Calculated properties

compound, symmetry, case, functional, remark, result
rhombohedral H2TiTeO6, "R-3, no. 148", on the lattice of H2HfTeO6, r2SCAN, -, average nearest-neighbor distance 1.583 Å; Ti-site bond length averaged over the 6 nearest neighbours 2.014 Å
monoclinic GeO2, "C2/c, no. 15", -, PBE, doubtful, average nearest-neighbor distance 1.766 Å; Ge-site bond length averaged over the 4 nearest neighbours 1.774 Å
PtPd3Si4, Pm, "+3.6% biaxial strain in the (010) plane, other dimensions held", r2SCAN, -, average nearest-neighbor distance 2.469 Å; shortest Si nearest-neighbour distance 2.452 Å; largest Si–ligand distance in the first coordination shell 2.906 Å
TaVO5, I4mm, on the lattice of TaNbO5, PBEsol, -, average nearest-neighbor distance 1.865 Å; V-site bond length averaged over the 5 nearest neighbours 1.856 Å